Simulation summary

Task: estimate the DFT (PBEsol) result for a neutral N interstitial (N_i) in tetragonal Hf5Cu3 [P4/mmm] (32-atom cell).
Answer: DOS within ~0.4 eV of E_F 0.768 states/eV per atom

Task: estimate the HISS result for a (110) slab of monoclinic FeF2 [C2/m] (6.5 Å film) (remark: not the ground state).
Answer: maximum local spin moment 3.597 μ_B

Task: estimate the HSE12s result for Sb at the Ge position (Sb_Ge) (site 3 of 3) in orthorhombic La2Pt3AgGe4 [C222] (1 in 12).
Answer: DOS within ~0.4 eV of E_F 0.328 states/eV per atom

Q: What does DFT (PBEsol) give for Ni substituting for P in Ag3PSe4 [Pmn21] (1 in 4)?
A: The energy of substitution is 0.91 eV.

Q: What does vdW-DF-C09 give for ZnCdHg2Te4 [P-42m] (remark: doubtful: it includes the strain energy of another functional's geometry)?
A: The ΔH_mix relative to ZnHg3Te4 (P-43m) and ZnCd3Te4 (P-43m) is -1.108 meV per atom.

Task: estimate the HISS result for Zn at the Mn position (Zn_Mn) in cubic V6MnIn [Pm-3] (1 in 4).
Answer: DOS within ~0.4 eV of E_F 0.614 states/eV per atom

Q: What does HSE06 hybrid DFT give for Si at the Al position (Si_Al) (site 2 of 2) in tetragonal ordered Sc0.625Al0.375N [P4mm] (16.7% Si)?
A: The calculated widest gap in the density of states around E_F is 1.357 eV and the calculated energy gap between occupied and unoccupied states is 0.000 eV.

Q: What does r2SCAN meta-GGA give for Rb at the Cs position (Rb_Cs) in tetragonal Cs2ThBrI5 [I4mm] (1 in 8)?
A: The energy of substitution is 0.33 eV.

Q: What does r2SCAN-L give for neutral antisite Mo on the As sublattice (Mo_As) in monoclinic MoPAs [C2/m] (36-atom cell)?
A: The DOS within ~0.4 eV of E_F is 0.415 states/eV per atom.

Task: estimate the vdW-DF2 result for V2Ir9Zn [P4/mmm].
Answer: DOS within ~0.4 eV of E_F 0.788 states/eV per atom

Task: estimate the r2SCAN meta-GGA result for the (110) surface of Ag3Cu7 [P4/mmm] (4.0 Å film).
Answer: electron work function 4.49 eV

Task: estimate the DFT (PBEsol) result for hexagonal Al3PAs2 [P6_3mc].
Answer: transverse acoustic velocity v_T in polycrystalline form 3.482 km s⁻¹ and Θ_D (elastic) 411.5 K

Task: estimate the r2SCAN+rVV10 result for Fe at the Ti position (Fe_Ti) in B11 TiAu (1 in 16).
Answer: energy of substitution 1.54 eV

Q: What does WC give for S substituting for F in LaInF6 [Fm-3m] (1 in 24)?
A: The total magnetic moment per cell is 1 μ_B and the maximum local spin moment is 0.862 μ_B.

Q: What does N12-SX give for a (11-20) slab of trigonal KCdSbCl6 [P312] (6.8 Å film)?
A: The calculated E_g (direct) is 4.873 eV.

Task: estimate the r2SCAN meta-GGA result for the (001) surface of SbAlTe3 [P-1] (21.5 Å film).
Answer: average nearest-neighbor distance 2.705 Å, film thickness (nucleus to nucleus) 20.09 Å and smallest interatomic separation 2.542 Å